Calculated properties

At the rVV10 level, Hf3TeSe2H3I3 (Cm, monoclinic) shows a calculated bandgap of 1.57 eV.
At the WC level, Sr2HfS4 (I4/mmm, tetragonal) (lattice parameters set to Ba2HfS4 values) shows a calculated bandgap of 0.67 eV.
At the LDA level, Cu2ZnSiS2Se2 (Fmm2, orthorhombic) shows a calculated bandgap of 0.80 eV.
At the PBEsol level, Rb2PdF3Cl (Amm2, orthorhombic) shows a calculated bandgap of 1.63 eV.